Relaxed structures from a DFT study of interstitial Li at the C core of the Frank partial of vacancy type in SiC (P63mc)

They can include metastable forms and reference structures, such as a clean host or a free molecule. Learned potentials proposed many of the starting structures, and made any amorphous part.

The defect in the dipole's cell (C360LiSi360, net moment 1 μB), relaxed in r2SCAN:
721
Lattice="15.9459 -19.0004 0.0069 16.0182 19.0004 0.1043 0 0 12.3107" pbc="T T T"
Si 19.474 -8.433 0.048
C 21.252 -8.997 0.052
Si 24.797 -8.037 0.065
C 14.198 -6.488 0.05
C 19.482 -6.547 0.07
Si 15.986 -5.93 0.067
Si 21.237 -5.863 0.073
C 16.034 -4.059 0.102
C 21.254 -4 0.091
C 10.719 -3.712 0.071
Si 17.801 -3.436 0.105
Si 12.564 -3.341 0.102
C 17.877 -1.565 0.139
Si 21.359 -0.906 0.134
C 8.991 2.887 0.119
C 19.491 3.421 0.142
Si 21.253 3.98 0.131
Si 16.036 4.057 0.146
C 10.69 5.612 0.116
Si 7.114 5.75 0.066
C 21.277 5.848 0.1
C 16.01 5.931 0.119
Si 12.461 6.381 0.118
Si 17.773 6.569 0.109
C 7.126 7.654 0.065
C 12.468 8.256 0.096
C 17.767 8.462 0.087
Si 10.66 8.686 0.087
Si 15.991 9.078 0.089
C 10.662 10.564 0.067
C 12.717 -1.514 0.185
Si 11.037 -0.855 0.248
Si 16.142 -0.934 0.154
C 16.123 0.93 0.181
C 21.26 0.918 0.246
Si 19.537 1.548 0.191
Si 14.395 1.552 0.203
C 14.293 3.411 0.16
Si 10.743 3.762 0.155
C 11.057 0.927 0.294
Si 9.253 1.078 0.386
Li 8.593 -1.299 0.625
Si 6.311 0.25 1.23
C 4.479 -0.361 1.345
Si 7.974 -5.225 1.446
C 8.005 -3.284 1.371
C 2.617 -2.904 1.444
Si 4.433 -2.31 1.418
Si 0.78 0.324 1.431
C 25.276 0.463 1.425
C 16.78 -16.753 1.472
C 18.616 -14.2 1.52
C 13.234 -14.035 1.506
Si 15.029 -13.488 1.515
Si 20.402 -13.517 1.547
C 15.043 -11.568 1.543
C 9.731 -11.097 1.52
Si 13.286 -10.823 1.538
C 7.945 -8.385 1.498
Si 11.516 -8.151 1.539
C 6.167 -5.667 1.469
C 30.893 -0.306 1.55
Si 27.186 0.529 1.518
C 6.343 2.285 1.474
Si 2.656 2.879 1.47
C 20.401 -11.589 1.574
Si 18.606 -10.995 1.562
C 18.598 -9.097 1.581
C 13.267 -8.929 1.555
C 23.924 -8.747 1.602
Si 16.831 -8.456 1.577
Si 22.118 -8.304 1.596
C 16.845 -6.567 1.603
C 22.117 -6.438 1.609
C 11.523 -6.266 1.557
Si 18.613 -5.936 1.612
Si 13.345 -5.835 1.592
Si 23.865 -5.707 1.603
C 18.648 -4.064 1.638
C 13.403 -3.983 1.64
C 23.844 -3.89 1.603
Si 15.192 -3.418 1.648
Si 20.401 -3.401 1.637
Si 9.866 -3.057 1.639
Si 25.492 -2.966 1.598
C 29.108 -2.933 1.576
Si 24.226 -1.087 1.562
C 27.369 2.523 1.575
Si 29.184 3.026 1.583
Si 8.035 3.316 1.637
Si 23.88 3.792 1.586
C 8.026 5.22 1.619
C 23.934 5.646 1.596
Si 25.754 6 1.608
Si 9.777 6.103 1.648
Si 20.418 6.502 1.638
C 9.796 7.983 1.629
Si 7.981 8.377 1.606
C 15.122 8.423 1.632
C 20.417 8.389 1.619
Si 23.994 8.719 1.609
Si 13.329 8.945 1.631
Si 18.654 9.072 1.623
C 13.317 10.843 1.609
C 18.638 10.972 1.606
Si 11.508 11.303 1.604
Si 22.203 11.411 1.599
Si 16.854 11.631 1.604
C 11.494 13.216 1.593
C 16.836 13.554 1.585
Si 13.213 14.091 1.586
Si 18.629 14.168 1.576
Si 14.965 16.756 1.561
C 15.287 -1.554 1.694
C 20.492 -1.544 1.669
Si 13.569 -0.914 1.729
Si 18.737 -0.934 1.681
C 18.688 0.928 1.724
Si 16.96 1.562 1.718
C 11.681 3.326 1.707
C 16.894 3.439 1.688
C 22.094 3.357 1.673
Si 13.416 3.994 1.695
Si 18.645 4.053 1.678
C 13.372 5.843 1.661
C 18.641 5.931 1.651
Si 15.128 6.538 1.655
C 10.023 -1.191 1.843
C 13.571 0.927 1.754
Si 11.84 1.516 1.816
Si 22.181 1.5 1.815
C 8.79 -0.038 2.067
C 7.287 -0.546 2.598
Si 7.172 -2.507 2.896
Si 3.551 0.308 2.922
Si 24.469 1.268 2.924
C 14.041 -16.691 3.013
Si 15.868 -16.097 3.018
C 15.913 -14.172 3.049
Si 12.381 -13.297 3.049
Si 8.847 -7.851 3.036
C 8.834 -5.942 3.009
Si 5.309 -4.95 3.004
C 5.343 -3 2.957
C 1.714 -0.325 2.958
C 3.583 2.237 2.999
Si 5.396 2.912 3.027
Si 17.709 -13.555 3.063
C 17.717 -11.637 3.093
C 12.385 -11.381 3.072
Si 15.942 -10.969 3.088
Si 21.263 -10.883 3.122
Si 10.637 -10.571 3.062
C 15.936 -9.073 3.109
C 21.252 -8.997 3.129
C 10.6 -8.675 3.071
Si 14.18 -8.367 3.102
Si 19.474 -8.433 3.126
Si 24.797 -8.037 3.142
C 14.198 -6.488 3.129
C 19.482 -6.547 3.148
C 24.799 -6.169 3.141
Si 15.986 -5.93 3.146
Si 10.669 -5.587 3.1
Si 26.519 -5.26 3.139
Si 22.993 -3.31 3.142
C 26.492 -3.333 3.134
Si 28.156 -2.327 3.112
C 23.156 -1.419 3.125
C 28.069 -0.27 3.071
Si 29.955 0.355 3.089
C 24.703 3.097 3.107
Si 26.542 3.322 3.122
C 5.381 4.87 3.079
C 26.603 5.25 3.144
Si 7.114 5.75 3.145
Si 23.076 6.324 3.143
C 7.126 7.654 3.143
C 23.077 8.204 3.147
C 10.662 10.564 3.145
C 21.304 10.848 3.14
C 15.972 10.981 3.147
Si 14.172 11.554 3.144
Si 19.536 11.583 3.139
C 14.145 13.494 3.127
C 19.527 13.507 3.116
Si 15.923 14.188 3.121
C 15.899 16.117 3.101
Si 17.717 16.75 3.087
Si 21.237 -5.863 3.151
C 16.034 -4.06 3.181
C 21.254 -4 3.169
C 10.723 -3.721 3.166
Si 17.801 -3.436 3.183
Si 12.566 -3.34 3.188
C 17.877 -1.565 3.218
Si 16.143 -0.934 3.235
Si 21.359 -0.906 3.212
C 8.991 2.868 3.199
C 14.294 3.411 3.239
C 19.491 3.421 3.22
Si 10.738 3.754 3.236
Si 21.253 3.98 3.209
Si 16.036 4.057 3.225
C 10.688 5.608 3.195
C 21.277 5.848 3.178
C 16.01 5.93 3.197
Si 12.46 6.379 3.196
Si 17.773 6.569 3.187
C 12.468 8.255 3.174
C 17.767 8.462 3.166
Si 10.66 8.685 3.166
Si 21.321 8.952 3.153
Si 15.991 9.078 3.167
C 12.708 -1.514 3.272
C 16.123 0.93 3.26
C 21.26 0.918 3.323
Si 19.537 1.548 3.269
Si 14.395 1.552 3.284
Si 11.014 -0.863 3.354
C 11.054 0.923 3.382
Si 9.239 1.039 3.497
Si 6.344 0.245 4.308
C 4.489 -0.355 4.421
C 16.781 -16.752 4.55
C 6.165 -5.672 4.549
Si 7.969 -5.226 4.532
C 8 -3.313 4.469
C 2.625 -2.901 4.52
Si 4.449 -2.304 4.492
Si 0.78 0.325 4.508
C 25.276 0.463 4.503
Si 2.657 2.88 4.548
C 18.616 -14.2 4.598
C 13.234 -14.035 4.583
Si 15.029 -13.488 4.593
Si 20.402 -13.517 4.625
C 15.043 -11.568 4.621
C 9.731 -11.097 4.598
Si 18.607 -10.995 4.639
Si 13.286 -10.823 4.615
C 13.267 -8.929 4.633
C 7.945 -8.384 4.575
Si 11.516 -8.152 4.618
C 11.523 -6.268 4.638
Si 24.226 -1.087 4.639
C 30.893 -0.305 4.627
Si 27.186 0.529 4.595
C 6.346 2.287 4.555
Si 14.966 16.757 4.639
C 20.401 -11.589 4.651
C 18.598 -9.097 4.658
C 23.924 -8.748 4.68
Si 16.831 -8.457 4.655
Si 22.118 -8.304 4.673
C 16.846 -6.568 4.681
C 22.118 -6.438 4.687
Si 18.613 -5.936 4.69
Si 13.345 -5.835 4.671
Si 23.865 -5.707 4.681
C 18.648 -4.064 4.716
C 13.404 -3.985 4.721
C 23.844 -3.89 4.68
Si 15.191 -3.419 4.727
Si 20.401 -3.401 4.715
Si 9.819 -3.012 4.697
Si 25.492 -2.966 4.675
C 29.108 -2.933 4.654
C 20.492 -1.544 4.747
C 27.369 2.523 4.653
Si 29.184 3.026 4.661
Si 8.035 3.313 4.712
Si 23.88 3.792 4.663
C 8.027 5.219 4.696
C 23.934 5.646 4.674
C 13.372 5.843 4.739
C 18.641 5.931 4.729
Si 25.754 6 4.685
Si 9.777 6.101 4.726
Si 15.128 6.538 4.732
Si 20.418 6.503 4.715
C 9.796 7.982 4.707
Si 7.981 8.377 4.684
C 15.122 8.423 4.71
C 20.417 8.39 4.696
Si 23.994 8.72 4.686
Si 13.329 8.944 4.709
Si 18.655 9.074 4.7
C 13.317 10.842 4.687
C 18.64 10.976 4.682
Si 11.508 11.303 4.682
Si 22.201 11.413 4.677
Si 16.856 11.633 4.681
C 11.494 13.216 4.671
C 16.84 13.556 4.662
Si 13.213 14.092 4.664
Si 18.634 14.173 4.653
C 15.285 -1.555 4.773
Si 13.565 -0.915 4.809
Si 18.737 -0.934 4.76
C 13.571 0.927 4.835
C 18.688 0.928 4.802
Si 16.96 1.562 4.796
C 11.681 3.324 4.787
C 16.895 3.439 4.766
C 22.094 3.357 4.75
Si 13.414 3.993 4.774
Si 18.645 4.053 4.756
C 9.955 -1.18 4.896
Si 11.838 1.513 4.896
Si 22.181 1.5 4.892
C 8.768 -0.067 5.124
C 7.283 -0.556 5.68
C 5.343 -3.001 6.037
Si 7.175 -2.507 5.965
C 1.715 -0.324 6.034
Si 3.556 0.309 5.995
Si 24.469 1.268 6.002
C 14.041 -16.691 6.09
Si 15.868 -16.097 6.095
C 15.913 -14.171 6.127
Si 17.709 -13.555 6.14
Si 12.381 -13.298 6.127
C 12.385 -11.381 6.15
Si 10.636 -10.572 6.14
C 10.6 -8.677 6.149
Si 8.847 -7.852 6.115
C 8.833 -5.948 6.089
Si 5.309 -4.949 6.08
C 28.069 -0.27 6.149
C 3.583 2.239 6.077
Si 5.397 2.912 6.104
C 17.717 -11.636 6.171
Si 15.942 -10.969 6.165
Si 21.263 -10.883 6.199
C 15.936 -9.073 6.186
C 21.252 -8.997 6.207
Si 14.18 -8.367 6.179
Si 19.474 -8.433 6.203
Si 24.797 -8.037 6.22
C 14.198 -6.488 6.207
C 19.482 -6.547 6.225
C 24.799 -6.169 6.219
Si 15.986 -5.93 6.223
Si 21.238 -5.863 6.228
Si 10.663 -5.575 6.174
Si 26.518 -5.26 6.216
C 21.254 -4 6.246
C 10.71 -3.708 6.227
Si 22.993 -3.311 6.219
C 26.491 -3.334 6.211
Si 28.155 -2.327 6.189
C 23.156 -1.419 6.202
Si 29.955 0.355 6.166
C 24.703 3.097 6.185
Si 26.542 3.322 6.199
C 5.381 4.872 6.157
C 26.603 5.25 6.221
Si 7.115 5.749 6.222
Si 23.076 6.324 6.221
C 7.126 7.654 6.22
C 23.077 8.204 6.223
C 17.767 8.463 6.242
Si 10.659 8.685 6.243
Si 21.321 8.951 6.231
Si 15.991 9.078 6.244
C 10.662 10.564 6.222
C 21.303 10.847 6.217
C 15.973 10.982 6.224
Si 14.172 11.554 6.221
Si 19.537 11.584 6.216
C 14.145 13.495 6.204
C 19.527 13.507 6.195
Si 15.924 14.188 6.198
C 15.9 16.117 6.178
Si 17.72 16.751 6.162
C 16.034 -4.06 6.26
Si 17.8 -3.436 6.261
Si 12.554 -3.337 6.262
C 17.876 -1.565 6.296
C 12.694 -1.512 6.345
Si 16.141 -0.934 6.313
Si 21.359 -0.906 6.29
C 16.123 0.93 6.338
Si 19.538 1.548 6.346
C 8.988 2.864 6.275
C 14.294 3.41 6.317
C 19.491 3.421 6.297
Si 10.734 3.75 6.312
Si 21.254 3.98 6.286
Si 16.036 4.057 6.302
C 10.688 5.605 6.273
C 21.277 5.848 6.255
C 16.01 5.93 6.274
Si 12.459 6.378 6.273
Si 17.773 6.569 6.265
C 12.467 8.254 6.252
Si 10.986 -0.871 6.407
C 21.261 0.918 6.401
Si 14.394 1.552 6.362
C 11.042 0.916 6.456
Si 9.223 1.026 6.555
Si 6.344 0.237 7.373
C 7.996 -3.316 7.545
C 4.486 -0.356 7.497
C 16.78 -16.752 7.627
C 6.163 -5.675 7.627
Si 7.968 -5.228 7.608
C 2.622 -2.902 7.597
Si 4.446 -2.305 7.563
Si 0.779 0.325 7.584
C 25.276 0.463 7.58
C 6.345 2.286 7.633
Si 2.656 2.88 7.624
C 18.616 -14.199 7.675
C 13.234 -14.035 7.661
Si 15.029 -13.488 7.671
Si 20.402 -13.516 7.702
C 15.042 -11.568 7.699
C 20.401 -11.588 7.729
C 9.731 -11.098 7.675
Si 18.606 -10.995 7.717
Si 13.286 -10.823 7.693
C 18.598 -9.097 7.736
C 13.266 -8.929 7.711
Si 16.831 -8.457 7.732
C 7.944 -8.388 7.653
Si 11.515 -8.149 7.694
C 11.521 -6.264 7.712
Si 13.343 -5.834 7.747
C 29.107 -2.933 7.731
Si 24.226 -1.087 7.717
C 30.893 -0.306 7.704
Si 27.186 0.529 7.673
C 27.369 2.523 7.73
Si 29.184 3.026 7.738
Si 23.88 3.791 7.741
C 11.494 13.216 7.748
C 16.838 13.555 7.739
Si 13.213 14.091 7.741
Si 18.633 14.172 7.729
Si 14.964 16.756 7.715
C 23.924 -8.747 7.757
Si 22.118 -8.304 7.751
C 16.846 -6.568 7.758
C 22.118 -6.438 7.765
Si 18.613 -5.936 7.767
Si 23.865 -5.707 7.758
C 18.649 -4.065 7.794
C 13.399 -3.983 7.796
C 23.844 -3.89 7.758
Si 15.187 -3.418 7.803
Si 20.401 -3.401 7.792
Si 9.814 -3.013 7.766
Si 25.493 -2.966 7.753
C 15.279 -1.554 7.85
C 20.493 -1.544 7.825
Si 18.738 -0.934 7.836
Si 8.034 3.311 7.785
C 16.895 3.439 7.843
C 22.094 3.357 7.828
Si 18.646 4.053 7.833
C 8.027 5.218 7.774
C 23.934 5.646 7.751
C 13.371 5.841 7.817
C 18.641 5.931 7.806
Si 25.754 5.999 7.763
Si 9.776 6.101 7.802
Si 15.127 6.537 7.81
Si 20.418 6.502 7.792
C 9.796 7.982 7.784
Si 7.981 8.377 7.761
C 15.122 8.423 7.787
C 20.417 8.389 7.773
Si 23.994 8.718 7.764
Si 13.329 8.944 7.786
Si 18.655 9.074 7.777
C 13.317 10.842 7.764
C 18.64 10.975 7.759
Si 11.508 11.303 7.759
Si 22.201 11.41 7.754
Si 16.855 11.632 7.758
Si 13.555 -0.915 7.88
C 13.567 0.926 7.911
C 18.689 0.928 7.879
Si 16.961 1.562 7.873
C 11.678 3.319 7.864
Si 13.412 3.991 7.85
C 9.946 -1.182 7.977
Si 11.83 1.505 7.968
Si 22.181 1.5 7.97
C 8.759 -0.069 8.204
C 7.274 -0.557 8.758
Si 7.166 -2.51 9.026
C 5.336 -3.004 9.114
C 1.711 -0.325 9.11
Si 3.549 0.308 9.067
Si 24.469 1.268 9.079
C 14.041 -16.691 9.168
Si 15.868 -16.097 9.173
C 15.913 -14.172 9.205
Si 17.709 -13.555 9.218
Si 12.381 -13.298 9.204
C 17.717 -11.636 9.249
C 12.385 -11.382 9.227
Si 15.942 -10.969 9.243
Si 10.637 -10.573 9.217
C 10.601 -8.677 9.226
Si 8.848 -7.857 9.191
C 8.834 -5.955 9.163
Si 10.662 -5.577 9.249
Si 5.305 -4.954 9.155
C 28.069 -0.27 9.226
Si 29.955 0.355 9.244
C 3.581 2.238 9.154
Si 5.395 2.914 9.177
C 5.38 4.872 9.234
Si 17.712 16.75 9.235
Si 21.263 -10.883 9.277
C 15.936 -9.073 9.264
C 21.252 -8.997 9.285
Si 14.18 -8.367 9.256
Si 19.474 -8.433 9.281
Si 24.797 -8.037 9.298
C 14.198 -6.488 9.283
C 19.482 -6.547 9.303
C 24.799 -6.169 9.296
Si 15.986 -5.93 9.3
Si 21.238 -5.863 9.306
Si 26.518 -5.26 9.294
C 16.034 -4.06 9.335
C 21.254 -4 9.324
C 10.705 -3.708 9.305
Si 17.801 -3.436 9.338
Si 12.552 -3.339 9.338
Si 22.993 -3.311 9.297
C 26.492 -3.334 9.289
Si 28.155 -2.327 9.267
C 23.156 -1.419 9.28
C 24.703 3.097 9.263
Si 26.542 3.321 9.277
C 26.603 5.25 9.299
C 10.687 5.607 9.349
Si 7.114 5.75 9.298
C 21.277 5.848 9.333
Si 23.076 6.323 9.299
Si 17.773 6.569 9.342
C 7.126 7.654 9.298
C 23.077 8.203 9.302
C 12.467 8.255 9.329
C 17.767 8.462 9.319
Si 10.659 8.685 9.32
Si 21.321 8.949 9.308
Si 15.991 9.077 9.321
C 10.662 10.564 9.3
C 21.302 10.844 9.294
C 15.972 10.981 9.301
Si 14.172 11.554 9.299
Si 19.535 11.581 9.294
C 14.144 13.494 9.282
C 19.524 13.504 9.273
Si 15.922 14.187 9.274
C 15.896 16.116 9.254
C 17.877 -1.565 9.372
C 12.69 -1.513 9.424
Si 16.142 -0.934 9.386
Si 21.359 -0.906 9.368
C 16.124 0.93 9.414
Si 19.538 1.548 9.424
Si 14.395 1.552 9.435
C 8.987 2.867 9.353
C 14.294 3.411 9.393
C 19.491 3.421 9.375
Si 10.735 3.753 9.387
Si 21.253 3.98 9.364
Si 16.036 4.057 9.379
C 16.01 5.931 9.352
Si 12.459 6.379 9.351
Si 10.981 -0.878 9.482
C 11.04 0.91 9.538
C 21.261 0.918 9.479
Si 9.226 1.034 9.619
Si 6.322 0.245 10.432
C 7.987 -3.337 10.605
Si 4.42 -2.309 10.627
C 4.475 -0.359 10.572
C 16.78 -16.753 10.705
C 13.234 -14.035 10.739
Si 15.029 -13.488 10.748
C 7.944 -8.387 10.731
C 6.159 -5.681 10.703
Si 7.967 -5.248 10.678
C 2.609 -2.905 10.671
Si 0.779 0.324 10.662
C 25.276 0.463 10.658
C 6.342 2.287 10.708
Si 2.656 2.879 10.702
C 18.616 -14.2 10.753
Si 20.402 -13.516 10.78
C 15.042 -11.568 10.776
C 20.401 -11.589 10.807
C 9.731 -11.098 10.753
Si 18.606 -10.995 10.795
Si 13.286 -10.823 10.77
C 18.598 -9.097 10.813
C 13.267 -8.929 10.788
C 23.924 -8.747 10.835
Si 16.831 -8.457 10.81
Si 22.118 -8.304 10.829
Si 11.516 -8.151 10.771
C 16.846 -6.568 10.836
C 22.118 -6.438 10.842
C 11.523 -6.266 10.787
Si 18.613 -5.936 10.845
Si 13.345 -5.835 10.823
Si 23.865 -5.707 10.836
C 23.844 -3.89 10.836
Si 9.812 -3.026 10.845
Si 25.493 -2.966 10.831
C 29.108 -2.933 10.809
Si 24.226 -1.087 10.795
C 30.893 -0.306 10.783
Si 27.186 0.529 10.751
C 27.369 2.523 10.808
Si 29.184 3.026 10.816
Si 23.88 3.791 10.819
C 23.934 5.646 10.829
Si 25.754 5.999 10.841
Si 7.981 8.377 10.839
Si 23.994 8.717 10.842
C 13.317 10.843 10.842
C 18.638 10.972 10.835
Si 11.508 11.303 10.837
Si 22.198 11.404 10.831
Si 16.854 11.63 10.836
C 11.494 13.216 10.826
C 16.834 13.553 10.816
Si 13.213 14.091 10.819
Si 18.626 14.167 10.805
Si 14.964 16.756 10.793
C 18.648 -4.064 10.871
C 13.402 -3.984 10.87
Si 15.191 -3.418 10.879
Si 20.401 -3.401 10.869
C 15.285 -1.554 10.923
C 20.492 -1.544 10.902
Si 18.737 -0.934 10.913
Si 8.032 3.317 10.86
C 11.68 3.325 10.938
C 16.895 3.439 10.921
C 22.094 3.357 10.906
Si 13.416 3.994 10.927
Si 18.645 4.053 10.911
C 8.026 5.22 10.85
C 13.372 5.843 10.894
C 18.641 5.931 10.884
Si 9.777 6.103 10.879
Si 15.128 6.538 10.887
Si 20.418 6.502 10.871
C 9.796 7.983 10.862
C 15.122 8.423 10.865
C 20.417 8.389 10.852
Si 13.329 8.944 10.863
Si 18.655 9.072 10.854
Si 13.567 -0.913 10.95
C 13.572 0.927 10.985
C 18.688 0.928 10.957
Si 11.841 1.516 11.036
Si 22.181 1.5 11.048
Si 16.96 1.562 10.95
C 9.94 -1.185 11.081
C 8.749 -0.048 11.28
C 7.22 -0.564 11.815
Si 7.063 -2.607 12.043
Si 3.549 0.307 12.148
C 14.041 -16.691 12.246
C 8.836 -5.948 12.241
Si 5.288 -4.981 12.232
C 5.281 -3.034 12.183
C 1.713 -0.326 12.19
Si 24.468 1.268 12.157
C 3.582 2.237 12.232
Si 15.868 -16.098 12.25
C 15.913 -14.172 12.282
Si 17.709 -13.555 12.296
Si 12.381 -13.298 12.282
C 17.717 -11.637 12.326
C 12.385 -11.381 12.305
Si 15.942 -10.969 12.321
Si 10.637 -10.572 12.295
C 15.936 -9.073 12.342
C 10.601 -8.676 12.303
Si 14.18 -8.367 12.334
Si 8.848 -7.855 12.27
Si 10.668 -5.582 12.325
Si 28.155 -2.327 12.345
C 28.069 -0.27 12.304
Si 29.955 0.355 12.322
Si 5.394 2.913 12.255
C 24.703 3.097 12.341
C 5.381 4.871 12.312
C 15.898 16.116 12.334
Si 17.714 16.75 12.317
Si 21.263 -10.883 12.354
C 24.799 -6.169 12.374
Si 26.519 -5.26 12.372
Si 22.993 -3.31 12.375
C 26.492 -3.334 12.367
C 23.156 -1.419 12.358
Si 26.542 3.322 12.355
C 26.603 5.25 12.377
Si 23.076 6.323 12.377
C 23.076 8.203 12.38
Si 21.321 8.95 12.387
C 21.301 10.846 12.375
C 15.972 10.981 12.38
Si 14.172 11.554 12.377
Si 19.529 11.574 12.372
C 14.144 13.494 12.36
C 19.512 13.494 12.35
Si 15.922 14.187 12.353
